Simulation summary

a Mo0.75W0.25Se2/MoSe2 van der Waals heterostructure was studied in HSE06 with r2SCAN's spin-orbit shift, where its calculated lower sheet's gap equals 1.79 eV and its calculated upper sheet's gap equals 1.78 eV.
Within HSE06 with r2SCAN's spin-orbit shift, a WSSe/ZrSeS van der Waals heterostructure is found to have a calculated lower sheet's gap of 1.38 eV and a calculated upper sheet's gap of 1.90 eV.
a HfNCl/MgAl2S4 van der Waals heterostructure was studied in HSE06 with r2SCAN's spin-orbit shift, where its calculated lower sheet's gap equals 3.02 eV and its calculated upper sheet's gap equals 3.37 eV.
a MoTe2/MoS2 van der Waals heterostructure was studied in HSE06 with r2SCAN's spin-orbit shift, where its calculated lower sheet's gap equals 2.07 eV and its calculated upper sheet's gap equals 1.37 eV.